1. Hf8N5 [P-4m2, #115]: the Boltzmann equation for a metal (on r²SCAN's electron-phonon coupling, with PBEsol's spin-orbit correction) r2SCAN electron mean free path at 300 K, including any spin-orbit correction 3.6 nm, phonon-limited electrical resistivity at 300 K (r2SCAN, including any spin-orbit correction) 66.85 μΩ-cm, r2SCAN square-wire resistivity ρ (w = 8 nm, T = 300 K, any SOC correction included) 54.2 μΩ-cm, τ_Drude(300 K) 6.86 fs, ρ_max/ρ_min over directions (r2SCAN, SOC-corrected where applicable) 2.00, phonon-limited resistivity at 300 K along the most conductive direction (r2SCAN, with any spin-orbit correction) 44.54 μΩ-cm
2. MoTa4C4 [I4/m, #87]: the Boltzmann equation for a metal (on r²SCAN's electron-phonon coupling, with PBEsol's spin-orbit correction) r2SCAN electron mean free path at 300 K, including any spin-orbit correction 7.2 nm, phonon-limited electrical resistivity at 300 K (r2SCAN, including any spin-orbit correction) 30.12 μΩ-cm, r2SCAN square-wire resistivity ρ (w = 8 nm, T = 300 K, any SOC correction included) 42.9 μΩ-cm, electron Drude lifetime τ_D at T = 300 K from r2SCAN, with spin–orbit correction if any 11.2 fs, ρ_max/ρ_min over crystal directions 1.53, lowest principal resistivity ρ_min at 300 K (phonon scattering only) 26.65 μΩ-cm
3. NaCl-type gallium telluride: the Boltzmann equation for a metal (on r²SCAN's electron-phonon coupling, with PBEsol's spin-orbit correction) r2SCAN electron mean free path at 300 K, including any spin-orbit correction 6.4 nm, phonon-limited electrical resistivity at 300 K (r2SCAN, including any spin-orbit correction) 17.13 μΩ-cm, r2SCAN square-wire resistivity ρ (w = 8 nm, T = 300 K, any SOC correction included) 25.2 μΩ-cm, electron Drude lifetime τ_D at T = 300 K from r2SCAN, with spin–orbit correction if any 5.0 fs, ρ_max/ρ_min over crystal directions 1.00, lowest principal resistivity ρ_min at 300 K (phonon scattering only) 17.13 μΩ-cm
4. L12 LaPd3 [Pm-3m]: phonons alone in r²SCAN, at 300 K r2SCAN electron mean free path at 300 K, including any spin-orbit correction 24.8 nm, phonon-limited electrical resistivity at 300 K (r2SCAN, including any spin-orbit correction) 7.88 μΩ-cm